Computed values

orthorhombic ordered PdGe0.5Si0.5 (Pmc21) by WC => density of states within about 0.4 eV of the Fermi energy 0.260 states/eV per atom
trigonal TiSSe (P-3m1) by PBE => density of states within about 0.4 eV of the Fermi energy 0.284 states/eV per atom